DFT results

At the transition-state theory on rev-vdW-DF2//r2SCAN+rVV10 level, the reaction [C4H10O2Si]H* + Hf(NMe2)4 → [C4H10O2Si]Hf(NMe2)3* + HNMe2 (Hf(NMe2)4 = tetrakis(dimethylamido)hafnium) at a full inhibitor layer of butyltrihydroxysilane (bound by Si(nBu)(OH)3 + H* → SiC4H11O2* + H2O; 2.8 per nm²), less one molecule per cell, on OH-terminated amorphous SiO2 (4.1 OH nm⁻²) (1.45 nm² cell, gas at 10 Pa) (remark: not checked against measurements; from a constrained structure, not a true saddle; one patch of a glass that a learned potential made; the slab has a lower form; with estimated vibrations) shows a log10 of the forward rate constant from the adsorbed state (s⁻¹) at 250 °C of 12.6. According to transition-state theory on HSE06-D3(BJ)//r2SCAN+rVV10, the reaction N-H* + Ru(tmm)(CO)3 → N-Ru(CO)3(tmm·H)* (Ru(tmm)(CO)3 = tricarbonyl(trimethylenemethane)ruthenium) at a full inhibitor layer of acetic acid (bound by AcOH + NH2* → C2H3O2* + NH3; 4.3 per nm²) on a-Si3N4 with 4.3 NH2/nm² and 4.3 NH/nm² (1.16 nm² cell, gas at 10 Pa) (remark: not checked against measurements; its edge-sharing tetrahedra may be unusually reactive; one patch of a glass that a learned potential made; other bonds change too; the slab has a lower form; with estimated vibrations) has a log10 of the forward rate constant from the adsorbed state (s⁻¹) at 250 °C of -13.4.